When 2H-WSe2 (P63/mmc) with V on 12.5% of the W sites (2.0×10²¹ cm⁻³) (bulk layered crystal, periodic array of neutral dopants, at the undoped r2SCAN+rVV10 lattice, no spin-orbit coupling) is calculated with r2SCAN on r2SCAN+rVV10 geometries (remark: the same calculation in HSE06 missed its lab check; the sampled k-points may miss some valleys), the optical mass of the pristine host at the same hole density with compensating jellium is 0.911 m₀ and the unscreened intraband plasma energy ħω_p of the undoped host cell charged with an equal number of holes in jellium is 1.75 eV.
When Ge-doped cubic BN (F-43m) with 1.56% of the B sites substituted (1.3×10²¹ cm⁻³) (periodic dopants in charge state q = 0, undoped lattice parameters from r2SCAN, w/o SOC) is calculated with HSE06 on r2SCAN geometries (remark: this method missed its lab check), the rigid-band electron optical effective mass of the undoped host at equal carrier density is 0.407 m₀ and the unscreened Drude plasma frequency of the pure host with equivalent rigid-band electron doping is 2.12 eV.
We ran TASK on r2SCAN geometries on F-43m SiGe containing 7.3×10²⁰ cm⁻³ of Cd_Ge defects (3.12% of Ge sites) (atomically ordered alloy, neutral dopants on a regular lattice, r2SCAN cell of the dopant-free crystal, SOC off) (remark: the same calculation in HSE06 missed its lab check) and found that its optical effective mass of the undoped host at the same hole concentration in the rigid-band approximation is 0.321 m₀ and its bare plasma frequency ω_p of the pristine host under rigid-band p-type doping to the same carrier density is 2.51 eV.
We ran TASK on r2SCAN geometries on anatase TiO2 (I41/amd) with Cl/(Cl+O) = 3.12% (1.8×10²¹ cm⁻³) (supercell with periodic neutral dopants, lattice constants from r2SCAN for the undoped host, m site, no spin-orbit) (remark: the same calculation in HSE06 missed its lab check) and found that its rigid-band electron optical effective mass of the undoped host at equal carrier density is 1.13 m₀ and its unscreened Drude plasma frequency of the pure host with equivalent rigid-band electron doping is 1.50 eV.
We ran r²SCAN on InAlP2 (P-4m2) with Si on 12.5% of the In sites (1.4×10²¹ cm⁻³) (ordered alloy, periodic array of neutral dopants, at the undoped r2SCAN lattice, no spin-orbit coupling) (remark: the same calculation in HSE06 missed its lab check) and found that its rigid-band electron optical effective mass of the undoped host at equal carrier density is 0.446 m₀ and its unscreened Drude plasma frequency of the pure host with equivalent rigid-band electron doping is 2.05 eV.
When silicon-doped α-Ga2O3 (R-3c), 3.12% Ga-site substitution, 1.3×10²¹ cm⁻³ (periodic dopants in charge state q = 0, undoped lattice parameters from r2SCAN, w/o SOC) is calculated with r²SCAN (remark: the same calculation in HSE06 missed its lab check), the rigid-band electron optical effective mass of the undoped host at equal carrier density is 0.438 m₀ and the unscreened Drude plasma frequency of the pure host with equivalent rigid-band electron doping is 2.02 eV.
We ran TASK on r2SCAN geometries on AlSb:Si (F-43m, [Si] = 1.1×10²¹ cm⁻³, 6.25% of the Sb sublattice) (without spin-orbit coupling, r2SCAN+rVV10 cell size and shape kept as before doping, periodically spaced neutral dopants) (remark: the same calculation in HSE06 missed its lab check) and found that its optical effective mass of the undoped host at the same hole concentration in the rigid-band approximation is 0.435 m₀ and its bare plasma frequency ω_p of the pristine host under rigid-band p-type doping to the same carrier density is 1.84 eV.
We ran LAK on r2SCAN geometries on InAlP2 (P-4m2) with 1.56% Te substitution for P (3.4×10²⁰ cm⁻³) (atomically ordered alloy, neutral dopants on a regular lattice, r2SCAN cell of the dopant-free crystal, SOC off) (remark: the same calculation in HSE06 missed its lab check; the sampled k-points may miss some valleys) and found that its electron optical mass in the jellium-doped pure host at equal carrier density is 0.453 m₀ and its Drude plasma frequency of the pristine host with the same electron concentration and a uniform compensating background is 1.02 eV.
When F-43m AlSb containing 5.4×10²⁰ cm⁻³ of Te_Sb defects (3.12% of Sb sites) (without spin-orbit coupling, r2SCAN+rVV10 cell size and shape kept as before doping, periodically spaced neutral dopants) is calculated with HSE06 on r2SCAN geometries (remark: this method missed its lab check), the rigid-band electron optical effective mass of the undoped host at equal carrier density is 0.405 m₀ and the unscreened Drude plasma frequency of the pure host with equivalent rigid-band electron doping is 1.35 eV.
We ran HSE06 on r2SCAN geometries on F-43m AlAs containing 3.4×10²⁰ cm⁻³ of S_As defects (1.56% of As sites) (periodic dopants in charge state q = 0, undoped lattice parameters from r2SCAN, w/o SOC) (remark: this method missed its lab check) and found that its rigid-band electron optical effective mass of the undoped host at equal carrier density is 0.366 m₀ and its unscreened Drude plasma frequency of the pure host with equivalent rigid-band electron doping is 1.13 eV.
When F-43m AlP containing 7.6×10²⁰ cm⁻³ of Sn_Al defects (3.12% of Al sites) (periodic dopants in charge state q = 0, undoped lattice parameters from r2SCAN, w/o SOC) is calculated with LAK on r2SCAN geometries (remark: the same calculation in HSE06 missed its lab check), the rigid-band electron optical effective mass of the undoped host at equal carrier density is 0.450 m₀ and the unscreened Drude plasma frequency of the pure host with equivalent rigid-band electron doping is 1.53 eV.
We ran HSE06 on r2SCAN geometries on Be-doped cubic BN (F-43m) with 6.25% of the B sites substituted (5.3×10²¹ cm⁻³) (periodic dopants in charge state q = 0, undoped lattice parameters from r2SCAN, w/o SOC) (remark: this method missed its lab check) and found that its optical effective mass of the undoped host at the same hole concentration in the rigid-band approximation is 0.738 m₀ and its bare plasma frequency ω_p of the pristine host under rigid-band p-type doping to the same carrier density is 3.15 eV.